Simulation summary

1. zincite (zinc oxide), Ga_{Zn}-v_{Zn} complex, charge 0, spin 1/2, about C1 symmetry, nucleus: Zn with 4 O at 1.94 to 2.00 Å, 2.0 Å from the atom with the most spin: DD-PBE0 on HSE06 geometries (remark: the isotropic part lacks core polarization) ⁶⁷Zn Fermi contact parameter a -19.1 MHz, ⁶⁷Zn anisotropic hyperfine constant b (A∥ = a + 2b) -1.86 MHz